RbCrCl3 (I4/mcm); r²SCAN+U; net moment 0.80 μB per atom
francium silver tantalum sulfide (Fr2AgTaS4) (Fddd); HSEsol; net moment 0.00 μB per atom